{"compound": "BiSb3SeS3Te2", "system": "two-dimensional (2D) nanosheet", "method": "PET-OMat-S (machine-learned potential)", "mixing energy relative to isostructural BiSb3Se4Te2 and BiSb3S4Te2 sheets [meV/atom]": 0.133}